Q: What does DFT-r2SCAN give for orthorhombic SrMg10Pd2 [Fmmm]?
A: The unscreened plasma energy of free electrons is 4.70 eV, the least unscreened plasma energy over polarisations is 4.47 eV, the lowest plasmon is 10.02 eV, the plasmonic quality −ε1/ε2 at 633 nm is 1.3, the sunlight absorbed by an opaque piece is 21 % and the daylight through a 10 nm film is 32 %.

Q: What does r²SCAN+rVV10 shifted to the HSE06 gap give for monoclinic KAgYBr6 [C2]?
A: The refractive index at long wavelengths is 2.04, the electronic permittivity is 4.16, the refractive index at 589 nm is 1.80, the birefringence at long wavelengths is 0.370, the birefringence at 589 nm is 0.359 and the onset of direct absorption at 1 per μm is 1.28 eV.

Task: estimate the r²SCAN+U result for Mn3PaO6 [P1].
Answer: volume 12.4 Å³ per atom

Task: estimate the DFT-r2SCAN result for NiInGa4 [P21/m].
Answer: absorption of a small sphere in water (400 to 700 nm) 8.5 μm²/μm³ and absorption of a small sphere in water (700 to 1350 nm) 2.0 μm²/μm³

Q: What does DFT-r2SCAN give for tetragonal La2RhPt3Ge4 [P-4m2]?
A: The states at Fermi level with spin-orbit coupling is 0.55 per eV per atom.

Q: What does DFT-r2SCAN give for Au5SnSi [P4/mmm]?
A: The electrons per atom (filled shells, Si 3p) is 3.1 and the band centre from the Fermi level (filled shells, Si 3p) is -4.89 eV.

Q: What does DFT-r2SCAN give for the 151Eu Mössbauer spectrum of trigonal Eu2ZnVO2S2 [P3m1]?
A: The mean isomer shift against EuF3 is -9.7 mm/s.

Task: estimate the r²SCAN+rVV10 result for monoclinic Sr2Sn2As2P [C2/m].
Answer: mean Bader charge (Sr) 1.46 e, mean Bader charge (Sn) 0.47 e, mean Bader charge (As) -1.22 e and mean Bader charge (P) -1.43 e